First-principles data

[r2SCAN+rVV10] shorted metal-ferroelectric-metal structure of Pca2_1 ZrO2(001) with Mo(110) as top and bottom electrodes, 8 cation planes thick, bcc Mo strained to fit the film, abrupt single-domain model, polarization counted from cubic fluorite, with 1/2 F added for each outermost cation at its top interface, polarized away from the top interface, at the interface that the polarization points toward (remark: not checked against measurements; the film reconstructed here): surface density of contacts between the film's O and the electrode's Mo = 12.5 per nm², shortest distance from a film oxygen atom to an electrode molybdenum atom = 2.09 Å, ⟨d⟩ of O(film)–Mo(electrode) contacts = 2.18 Å, surface density of contacts between the film's Zr and the electrode's Mo = 27.5 per nm², shortest distance from a film zirconium atom to an electrode molybdenum atom = 2.79 Å, ⟨d⟩ of Zr(film)–Mo(electrode) contacts = 3.22 Å